First-principles data

compound	symmetry	system	functional	remark	binding energy E_b between the vacancy and the F interstitial (zero-point vibrations omitted, positive if binding is favourable) [eV]	F–vacancy binding energy (relative to interstitial F, positive for attraction, with r2SCAN ZPE correction) [eV]
Ta₂C	No. 164	F bound to the C vacancy, F adjacent to 6 Ta	PBEsol on rescaled r²SCAN geometries	not checked against measurements	1.16	1.22